DFT results

With r²SCAN, we obtain for an O atom (bonded to 1 In, 2 Ga and 1 Zn; to 2 Ga and 1 Zn without the defect; 3.39 Å from the defect) at interstitial H (charge +1; as a hydroxyl; nearest metals Ga at 2.3 Å, Ga at 2.4 Å, Zn at 2.6 Å, Zn at 2.6 Å and Ga at 2.9 Å) in amorphous InGaZnO4 (remark: such values missed their lab check; a learned potential made the glass) a C_Q (e²qQ/h) of ¹⁷O of 2.87 MHz and a η (EFG) of 0.65.